Calculated properties

When the initial uptake of Ge2H6 with no inhibitor on H-terminated Si(100)-(2×1) (one H per dimer atom) vs. a-SiO2 (4.1 OH/nm²) (P_prec = 10 Pa) is calculated with transition-state theory on rev-vdW-DF2//r²SCAN+rVV10 (no better than guessing on published processes) (remark: this method missed its lab check on sticking probabilities; first steps on ideal surfaces, not a film's selectivity; one patch of a glass that a learned potential made; the slab has a lower form; this approach missed its lab check on selectivity), the log10 relative uptake rate (H-terminated Si vs. SiO2, 400 °C) is -3.3, the log10 relative uptake rate (H-terminated Si vs. SiO2, 500 °C) is -2.7 and the log10 relative uptake rate (H-terminated Si vs. SiO2, 600 °C) is -2.3.